Calculated properties

crystal; case; theory; remark; result
Si(Hf) substitutional point defect at the 180° domain wall with (010) wall plane in FE orthorhombic Pca2_1 HfO2; with the tetragonal pattern reversed and the polar layers in register, which is locally Pbca, at -2% biaxial strain across the polar axis, charge 0, defect at (0, 0, 0) of the non-polar parent's cell, one defect per 52 Å² of wall, wall moving with oxygen crossing the cation plane; PBEsol on r2SCAN+rVV10 geometries; "not checked against measurements; a lower path may be missing"; "energy barrier for the domain wall to step through the defect in the easier direction 0.355 eV; barrier to the wall stepping through the defect in the less favorable direction 0.691 eV; overall energy barrier for the domain wall to pass the defect, easier direction 1.019 eV; overall energy barrier for the domain wall to pass the defect, harder direction 1.035 eV"
Nb in place of Hf at the 180° domain wall on (010) in polar orthorhombic (Pca21) HfO2; with the tetragonal pattern kept and the polar layers in register, charge +1, defect at (0, 0, 0) of the non-polar parent's cell, one defect per 53 Å² of wall, wall moving with oxygen staying in its cation tetrahedron; LDA on r2SCAN+rVV10 geometries; "not checked against measurements; uncorrected for its images' field, which can attract the wall; may be far too low, as this method favours a form midway through the step"; "energy barrier for the domain wall to step through the defect in the easier direction 0.325 eV; barrier to the wall stepping through the defect in the less favorable direction 0.339 eV"
polar orthorhombic Pca2₁ Hf0.5Zr0.5O2 with a proton bound to O at the 180° domain wall on (110); tetragonal pattern inverted, polar layers aligned, layer-by-layer cation ordering along c, defect charge q = +1, located at (0.25, 0.75, 0.25) of the non-polar parent cell, 3-coordinate O site, one defect per 74 Å² of wall, oxygen crossing the cation plane as the wall moves; HSE06 on r2SCAN+rVV10 geometries; "not checked against measurements; depends on the cell's width; uncorrected for its images' field, which can attract the wall"; "energy barrier for the domain wall to step through the defect in the easier direction 0.204 eV; barrier to the wall stepping through the defect in the less favorable direction 0.309 eV; overall energy barrier for the domain wall to pass the defect, easier direction 0.440 eV; overall energy barrier for the domain wall to pass the defect, harder direction 0.440 eV"
N in place of O at the 180° domain wall on (010) in polar orthorhombic (Pca21) HfO2; with the tetragonal pattern kept and the polar layers in register, at +1% biaxial strain across the polar axis, charge -1, defect at (0.25, 0.75, 0.25) of the non-polar parent's cell, 3-fold O site, one defect per 53 Å² of wall, wall moving with oxygen staying in its cation tetrahedron; r2SCAN+rVV10; "not checked against measurements; uncorrected for its images' field, which can attract the wall"; "energy barrier for the domain wall to step through the defect in the easier direction 0.061 eV; barrier to the wall stepping through the defect in the less favorable direction 0.063 eV; overall energy barrier for the domain wall to pass the defect, easier direction 0.399 eV; overall energy barrier for the domain wall to pass the defect, harder direction 0.400 eV"
wurtzite AlN with In replacing Al at the 180° domain wall on (21-30); stepped IDB* (a kink each 2½ cells), propagating through movement of those kinks, net defect charge 0, one defect in each 123 Å² of wall; r2SCAN+rVV10; not checked against measurements; "energy barrier for the domain wall to step through the defect in the easier direction 1.384 eV; barrier to the wall stepping through the defect in the less favorable direction 1.394 eV; overall energy barrier for the domain wall to pass the defect, easier direction 1.705 eV; overall energy barrier for the domain wall to pass the defect, harder direction 1.718 eV; barrier to domain-wall motion in the defect-free reference, same wall area 1.518 eV"